{"compound": "BaSrTi2O6(100) [perovskite (110)] covered by NaCl(110), coincidence cell 2", "method": "r2SCAN+rVV10", "interfacial work of separation [J/m²]": 0.549, "minimum atom–atom distance between film and substrate [Å]": 2.17, "potential step due to the interface dipole [eV]": -1.15}